{"formula": "Nb3Fe7CoAl", "sg": "P3m1", "case": "neutral Fe vacancy (next to 1 Co and 5 Fe), 36-atom cell, from the pure elements", "xc": "HSE06", "remark": "not the ground state; doubtful: it includes the strain energy of another functional's geometry", "defect formation energy [eV]": 2.08}
{"formula": "tetragonal TiV2Sn", "sg": "P42/mmc, No. 131", "case": "neutral vanadium-on-titanium antisite, 32-atom cell, chemical potentials of the pure elements", "xc": "PET-OMAD-S (machine-learned potential)", "defect formation energy [eV]": 0.23}
{"formula": "Ga5Al2As3Sb4", "sg": "Imm2", "case": "neutral As-on-Sb antisite (next to 1 Al and 3 Ga), 28-atom cell, from the pure elements", "xc": "r2SCAN-L", "remark": "doubtful: it includes the strain energy of another functional's geometry", "defect formation energy [eV]": -0.44}
{"formula": "monoclinic Ga6NP3As2", "sg": "Pm, No. 6", "case": "P_{As}× (site 2 of 2), 24-atom cell, chemical potentials of the pure elements", "xc": "PET-OMat-S+D3(BJ) (machine-learned potential)", "defect formation energy [eV]": -0.30}
{"formula": "tetragonal ScIr2In", "sg": "P4/mmm, No. 123", "case": "V_{Sc}×, 32-atom cell, chemical potentials of the pure elements", "xc": "r2SCAN", "defect formation energy [eV]": 4.97}
{"formula": "orthorhombic Ti5Ru6Al", "sg": "Immm, No. 71", "case": "Ti_{Ru}× (next to 2 Al and 6 Ti), 24-atom cell, chemical potentials of the pure elements", "xc": "HSE06", "remark": "doubtful: it includes the strain energy of another functional's geometry", "defect formation energy [eV]": 2.70}
{"formula": "cubic AgAuSn", "sg": "F-43m, No. 216", "case": "V_{Ag}×, 24-atom cell, chemical potentials of the pure elements", "xc": "PET-OMAD-S (machine-learned potential)", "defect formation energy [eV]": 0.46}
{"formula": "rhombohedral MgTi2Pd4Zn", "sg": "R-3m, No. 166", "case": "V_{Pd}× (14-fold site), 32-atom cell, chemical potentials of the pure elements", "xc": "PET-OMat-S (machine-learned potential)", "defect formation energy [eV]": 1.77}